First-principles data

[DFT (r2SCAN)] monoclinic Co2SiP (space group P21/c): nearest neighbours (Co–P) = 2.18 Å, nearest neighbours (Co–Si) = 2.25 Å
[r2SCAN+U+rVV10] triclinic CsCd2MnBr8 (space group P-1): nearest neighbours (Mn–Br) = 2.48 Å, nearest neighbours (Cd–Br) = 2.55 Å, nearest neighbours (Cs–Br) = 3.59 Å
[DFT (r2SCAN)] Zn4MnSe4S (space group Imm2): nearest neighbours (Zn–S) = 2.35 Å, nearest neighbours (Mn–S) = 2.41 Å, nearest neighbours (Zn–Se) = 2.45 Å
[DFT (r2SCAN)] cubic ZrAgZn2 (space group Fm-3m): nearest neighbours (Ag–Zn) = 2.78 Å, nearest neighbours (Zr–Zn) = 2.78 Å
[DFT (r2SCAN)] Ni3Pt4Si (space group I4/mmm): nearest neighbours (Ni–Pt) = 2.58 Å, nearest neighbours (Pt–Si) = 2.58 Å
[DFT (r2SCAN)] tetragonal La2Mg2Ru (space group I4/mmm): nearest neighbours (Mg–Mg) = 3.04 Å, nearest neighbours (La–Ru) = 3.05 Å
[DFT (r2SCAN)] orthorhombic ScAgGa4 (space group Immm): nearest neighbours (Ga–Ga) = 2.53 Å, nearest neighbours (Sc–Ga) = 2.91 Å, nearest neighbours (Ag–Ga) = 2.93 Å
[r2SCAN+rVV10] triclinic C32H36N2O4S2 (space group P-1): nearest neighbours (C–H) = 1.08 Å, nearest neighbours (C–O) = 1.21 Å, nearest neighbours (C–N) = 1.31 Å, nearest neighbours (C–C) = 1.38 Å, nearest neighbours (C–S) = 1.73 Å
[DFT (r2SCAN)] tetragonal MgPt2Ga (space group P4/mmm): nearest neighbours (Mg–Pt) = 2.72 Å, nearest neighbours (Pt–Ga) = 2.72 Å
[r2SCAN+rVV10] triclinic C14H12O4S8 (space group P-1): nearest neighbours (C–H) = 1.09 Å, nearest neighbours (C–C) = 1.35 Å, nearest neighbours (C–O) = 1.40 Å, nearest neighbours (C–S) = 1.73 Å
[r2SCAN+rVV10] Cs2PaI4Cl2 (space group C2/m): nearest neighbours (Pa–Cl) = 2.60 Å, nearest neighbours (Pa–I) = 3.05 Å, nearest neighbours (Cs–Cl) = 3.54 Å
[DFT (r2SCAN)] La2TaRh3Ge4 (space group P-4m2): nearest neighbours (Rh–Ge) = 2.48 Å, nearest neighbours (Ta–Ge) = 2.63 Å, nearest neighbours (La–Ge) = 3.24 Å
[DFT (r2SCAN)] orthorhombic Y12Co5Ga (space group Immm): nearest neighbours (Co–Co) = 2.15 Å, nearest neighbours (Y–Co) = 2.80 Å, nearest neighbours (Y–Ga) = 3.32 Å
[DFT (r2SCAN)] BaSn2 (space group P-3m1): nearest neighbours (Sn–Sn) = 2.95 Å, nearest neighbours (Ba–Sn) = 3.52 Å
[r2SCAN+rVV10] monoclinic Y6Ge2SiSe3 (space group C2/m): nearest neighbours (Y–Si) = 2.85 Å, nearest neighbours (Y–Ge) = 2.86 Å, nearest neighbours (Y–Se) = 2.97 Å
[r2SCAN+rVV10] triclinic C10H11AuIN3 (space group P-1): nearest neighbours (C–H) = 1.08 Å, nearest neighbours (C–N) = 1.30 Å, nearest neighbours (C–C) = 1.39 Å, nearest neighbours (Au–C) = 2.02 Å, nearest neighbours (Au–I) = 2.58 Å